First-principles data

crystal & symmetry & theory & E_coh [eV atom⁻¹] \\
\hline
CsAgSc2S4 & R3m & r2SCAN meta-GGA & 4.62 \\